When a surface Co atom (bonded to 9 Co, and to Br of the adsorbate; level with the adsorbate-free surface's top heavy atom; one of 8 alike) beside reacted SiBr4 (split into BrSi (on Co) and 3 × Br (on Co)) on clean Co(0001) surface (1.19 nm⁻² coverage) is calculated with r²SCAN ΔSCF on r²SCAN+rVV10 geometries (remark: its lab check passed, but had no case like this; its calibration, in a metal, may not carry over; other products may be lower; about the mean of a spin-split line), the binding energy of the Co 2p3/2 photoemission line (zero at the Fermi level, calibrated using one measured line) is 778.27 eV.
When a Co atom (in a molecule with no bond to the surface; bonded to 7 C) of intact adsorbed CoCp(CO)2 on hydroxylated α-Al2O3(0001), with 15.3 bridging OH per nm² (coverage 0.73 per nm²) is calculated with r²SCAN ΔSCF on r²SCAN+rVV10 geometries (remark: its lab check passed, but had no case like this; its calibration, in a metal, may not carry over; less sure for a transition metal in a compound), the Co 2p3/2 core ionization energy (relative to the vacuum level of the surface with no adsorbate, calibrated using one experimental peak) is 785.77 eV.
We ran r²SCAN ΔSCF on r²SCAN+rVV10 geometries on a Co atom (in C11H10Co2O5; bonded to 4 C, and to Pt of the surface) of the adsorbed product of the step CCTBA → CO* + C11H10Co2O5* (CCTBA dissociates at its Co-C bond) on clean Pt(111) surface (0.94 nm⁻² coverage) (remark: its lab check passed, but had no case like this; the program warned about the relaxation's electronic state; its calibration, in a metal, may not carry over; the product may have lower forms; less sure for a transition metal in a compound) and found that its binding energy of the Co 2p3/2 photoemission line (zero at the Fermi level, calibrated using one measured line) is 779.13 eV.
When a Co atom (bonded to 7 C, and to Al of the surface) of intact adsorbed CoCp(CO)2 on bare AlN(10-10) surface (1.08 nm⁻² coverage) is calculated with PBEsol ΔSCF on r²SCAN+rVV10 geometries (remark: its lab check passed, but had no case like this; its calibration, in a metal, may not carry over; less sure for a transition metal in a compound), the Co 2p3/2 core ionization energy (relative to the vacuum level of the surface with no adsorbate, calibrated using one experimental peak) is 785.50 eV.
When a Co atom (bonded to 5 C and Co) of intact adsorbed dicobalt hexacarbonyl tert-butylacetylene on clean (010)-oriented NiSi surface (Pnma convention, b shorter than a and c) (0.44 nm⁻² coverage) is calculated with r²SCAN ΔSCF on r²SCAN+rVV10 geometries (remark: its lab check passed, but had no case like this; the thin slab distorts; the surface is metastable, as it has a lower form; partly dissociated, with a bond stretched by over 18%; its calibration, in a metal, may not carry over; a bond of the surface opens; less sure for a transition metal in a compound), the binding energy of the Co 2p3/2 photoemission line (zero at the Fermi level, calibrated using one measured line) is 779.34 eV.